compound & symmetry & system & lab value & functional & remark & result \\
\hline
LiCoF₄ & P2₁/c & - & - & PBE & not the ground state & total magnetic moment per atom 0.67 Bohr magnetons per atom \\
orthorhombic BTO & - & -1.5% biaxial strain in the (010) plane & - & GLLB-SC & - & harmonic mean of the directional hole effective masses 1.430 m_0 \\
ordered Sc₀.₅Ga₀.₅N & P4/mmm & on the lattice of ScAlN2 & - & PBE & - & VRH shear modulus G 155.6 GPa; isotropic Young's modulus in the Voigt–Reuss–Hill (VRH) scheme 385.7 GPa; elastic stiffness c11 476.3 GPa; elastic stiffness c12 110.0 GPa; elastic stiffness c13 157.2 GPa; elastic stiffness c33 419.7 GPa \\
Ta3V3Sb2 & Pmm2 & - & - & PET-OMat-S (machine-learned potential) & - & K0 161 GPa \\
InScTe₃ & Cc & - & - & PBE & - & mass density 4.836 g/cm3; mean NN distance 2.831 Å; cell length a 15.29 Å; length of lattice vector b 6.822 Å; unit cell dimension c 8.534 Å; β (conventional cell) 123.2 deg \\
TiNb₃Li₄ & Im3̄m & - & - & MACE-MPA-0 (machine-learned potential) & without LO-TO splitting & top zone-centre optical mode 473 cm^-1 \\
Cd₃SSeTe & P3m1 & - & - & PBE+D3 & - & lowest Γ-point phonon frequency excluding acoustic modes (imaginary reported as negative) 18.21 cm^-1 \\
ordered W₀.₇₅Mo₀.₂₅O₃ & P4 & - & - & PBE & - & calculated band gap Eg 0.45 eV \\
Mg3Mn4O7 & Immm & -2.4% biaxial strain in the (100) plane & - & revTPSS & - & density of states within about 0.4 eV of the Fermi energy 0.203 states/eV per atom; spin polarization near the Fermi level 16.00 %; max. atomic spin moment ms 4.296 μ_B; average of the two in-plane principal stresses (tension taken as positive) -6.672 GPa \\
NbMoSe₂S₂ & P3m1 & - & - & PBE & doubtful: it includes the strain energy of another functional's geometry & enthalpy of formation -0.84 eV/atom \\
GaAl₂B₂As₅ & Imm2 & -3% uniaxial strain along [100] & - & MACE-MPA-0+D3(BJ) (machine-learned potential) & without LO-TO splitting & top zone-centre optical mode 464 cm^-1 \\
AlNO₄ & P2₁ & - & - & PBEsol & - & minimum distance from Al to any other atom 1.765 Å \\
Li₂TiWO₆ & P4/m & on the lattice of Li2SnWO6 & - & r²SCAN & doubtful & harmonic mean of the directional hole effective masses 1.790 m_0 \\
Sn2Si3Ge5 & Imm2 & - & - & PBE0@PBE & - & calculated lowest direct band-gap energy E_dir 1.499 eV \\
ScGaAl₂N₄ & P3m1 & - & - & rSCAN & - & harmonic mean of the directional hole effective masses 0.752 m_0 \\
kagome LuMn₆Sn₆ & - & no spin & - & r²SCAN & doubtful & density of states within about 0.4 eV of the Fermi energy 1.553 states/eV per atom \\
TaMoS₄ & P3̄m1 & +0.8% biaxial strain in the (10-10) plane & - & PBE+D3(BJ) & - & unit cell dimension c 24.21 Å; mass density 6.131 g/cm3; mean NN distance 2.431 Å; shortest Mo nearest-neighbour distance 2.413 Å; longest Mo bond length in the first coordination shell 2.422 Å; out-of-plane strain normal to (101̄0) -0.273 % \\
HgBe₅Te₆ & Cm & - & - & r²SCAN & - & calculated band gap Eg 1.90 eV \\
ordered Hf₀.₅Ti₀.₅N & P3̄m1 & - & - & SevenNet-0 (machine-learned potential) & - & V/N 10.7 Å³ per atom \\
InGaAl₂P₄ & R3m & - & - & SevenNet-l3i5 (machine-learned potential) & - & lowest Γ-point phonon frequency excluding acoustic modes (imaginary reported as negative) 55.49 cm^-1 \\
Mn₃Cu₃GaO₈ & C2/m & - & - & PBE+U & - & V/N 13.6 Å³ per atom \\
K2PdC2 & P-3m1 & -2.25% biaxial strain in the (10-10) plane & - & r²SCAN & - & V/N 23.3 Å³ per atom \\
HfMoN₂ & P6̄m2 & - & - & PBE & doubtful: it includes the strain energy of another functional's geometry & enthalpy of formation -0.87 eV/atom \\
ordered Sn₀.₅Ge₀.₅O₂ & P4̄2₁m & - & - & PBE0@PBE & - & calculated lowest direct band-gap energy E_dir 3.611 eV \\
CaBaTi₂O₆ & P4mm & - & - & PBEsol & - & enthalpy of formation -3.22 eV/atom \\
GeSc₂SeTe₃ & Imm2 & +1.5% biaxial strain in the (100) plane & - & PBE & - & longest Se bond length in the first coordination shell 2.898 Å; out-of-plane strain normal to (100) -0.327 % \\
NiAuAg₆In₄ & Cm & +2% biaxial strain in the (010) plane, other dimensions held & - & LDA & - & density of states within about 0.4 eV of the Fermi energy 0.374 states/eV per atom \\
ReWS3Te & P3m1 & - & - & r2SCAN+rVV10 & - & density of states within about 0.2 eV of the Fermi energy 0.388 states/eV per atom \\
Ba₂HfTiO₆ & Fm3̄m & - & - & LDA & doubtful: the cells may differ in a second way, such as a distortion that only some of them made, so their differences needn't come from the stated change & mass density 7.545 g/cm3; mean NN distance 2.155 Å \\
CuCdSn₂O₆ & R3 & - & - & MACE-MPA-0 (machine-learned potential) & - & elastic stiffness c11 218.3 GPa; elastic stiffness c12 139.9 GPa; elastic stiffness c13 80.27 GPa; elastic stiffness c33 153.4 GPa; elastic stiffness c44 -12.90 GPa \\
NbS₂F & Amm2 & - & - & PBEsol & - & V/N 23.8 Å³ per atom \\
MgSiO₃ (magnesium metasilicate) & R32 & - & MgSiO3 (I): formation enthalpy -1548.9 kJ/mol (298.15 K, HF solution calorimetry) & PBE & doubtful: it includes the strain energy of another functional's geometry & enthalpy of formation -2.59 eV/atom \\